BaEuH2Cl2 (Imma) | vdW-DF2 | shear modulus (Hill average): 19.42 GPa | Young's modulus (Hill average): 49.50 GPa | highest zone-centre vibration of the computed cell: 930.6 cm⁻¹ | largest spin moment on one atom: 6.658 μB | energy of mixing from EuHCl and BaHCl in the P4/nmm structure: 17.19 meV/atom | Poisson's ratio (Hill average): 0.275
Hf<sub>3</sub>TiNi<sub>4</sub>Ga<sub>2</sub>Bi<sub>2</sub> (C2, #5) | SevenNet-l3i5 (machine-learned potential) | shear modulus (Hill average): 32.67 GPa | Young's modulus (Hill average): 89.98 GPa | highest zone-centre vibration of the computed cell: 240.6 cm⁻¹ | energy of mixing from Hf2Ni2GaBi and Ti2Ni2GaBi in the I-42d structure: 8.613 meV/atom | Poisson's ratio (Hill average): 0.377 | longitudinal speed of sound in a polycrystal: 4.027 km/s
Nb<sub>6</sub>NiCu (I4/mmm, #139) | SevenNet-l3i5 (machine-learned potential) (remark: doubtful: it relaxed to a cell whose proportions differ from the given one's by over 8%) | shear modulus (Hill average): 40.45 GPa | Young's modulus (Hill average): 112.9 GPa | elastic constant C11: 245.1 GPa | elastic constant C12: 143.1 GPa | elastic constant C13: 157.2 GPa | elastic constant C33: 213.0 GPa
MgHgSe<sub>2</sub> (Cm, #8) | DFT (PBEsol) | shear modulus (Hill average): 14.45 GPa | Young's modulus (Hill average): 39.45 GPa | Poisson's ratio (Hill average): 0.365 | longitudinal speed of sound in a polycrystal: 3.432 km/s | transverse speed of sound in a polycrystal: 1.581 km/s | elastic Debye temperature: 175.7 K
SrCaSeS<sub>3</sub> (Aem2, #39) | SevenNet-l3i5 (machine-learned potential) | shear modulus (Hill average): 23.02 GPa | Young's modulus (Hill average): 58.85 GPa | highest zone-centre vibration of the computed cell: 402.6 cm⁻¹ | energy of mixing from SrCaSe4 and SrCaS4 in the P4/nbm structure: 12.35 meV/atom | Poisson's ratio (Hill average): 0.278 | longitudinal speed of sound in a polycrystal: 4.587 km/s
Mo<sub>4</sub>As<sub>5</sub>P (Cm, #8) | PET-MAD-S 1.6 (machine-learned potential) | shear modulus (Hill average): 87.10 GPa | Young's modulus (Hill average): 211.0 GPa | highest zone-centre vibration of the computed cell: 414.6 cm⁻¹ | energy of mixing from Mo2P3 and Mo2As3 in the P-6m2 structure: 24.26 meV/atom | Poisson's ratio (Hill average): 0.211 | longitudinal speed of sound in a polycrystal: 5.619 km/s
In<sub>4</sub>AsPSb<sub>2</sub> (I-4, #82) | DFT (r2SCAN) | shear modulus (Hill average): 26.77 GPa | Young's modulus (Hill average): 68.58 GPa | energy of mixing from In2PSb and In2AsSb in the I-42d structure: 0.771 meV/atom | Poisson's ratio (Hill average): 0.281 | Vickers hardness (empirical estimate): 4.042 GPa | longitudinal speed of sound in a polycrystal: 4.021 km/s
Cu<sub>2</sub>CdGeS<sub>3</sub>Se (Cm, #8) | PET-OMAD-S (machine-learned potential) | shear modulus (Hill average): 25.92 GPa | Young's modulus (Hill average): 69.53 GPa | Poisson's ratio (Hill average): 0.341 | longitudinal speed of sound in a polycrystal: 4.622 km/s | transverse speed of sound in a polycrystal: 2.269 km/s | elastic Debye temperature: 279.1 K
YPt2Ni3 (P6/mmm) | PET-OMat-S (machine-learned potential) | shear modulus (Hill average): 68.20 GPa | Young's modulus (Hill average): 178.9 GPa | elastic constant C11: 242.2 GPa | elastic constant C12: 123.8 GPa | elastic constant C13: 95.53 GPa | elastic constant C33: 310.8 GPa
Rb<sub>2</sub>TlTb<sub>3</sub>S<sub>6</sub> (C2/m, #12) | MACE-MPA-0+D3(BJ) (machine-learned potential) | shear modulus (Hill average): 26.67 GPa | Young's modulus (Hill average): 66.38 GPa | highest zone-centre vibration of the computed cell: 269.9 cm⁻¹ | Poisson's ratio (Hill average): 0.244 | longitudinal speed of sound in a polycrystal: 3.802 km/s | transverse speed of sound in a polycrystal: 2.212 km/s
Nb3WCN3 (P3m1, trigonal) | MACE-MPA-0 (machine-learned potential) | shear modulus (Hill average): 137.3 GPa | Young's modulus (Hill average): 365.1 GPa | elastic constant C11: 565.5 GPa | elastic constant C12: 253.1 GPa | elastic constant C13: 225.3 GPa | elastic constant C33: 679.4 GPa
LaYNi4Sn2 (P-6m2) | PET-OMat-S (machine-learned potential) | shear modulus (Hill average): 39.54 GPa | Young's modulus (Hill average): 103.3 GPa | elastic constant C11: 167.7 GPa | elastic constant C12: 85.47 GPa | elastic constant C13: 58.25 GPa | elastic constant C33: 101.6 GPa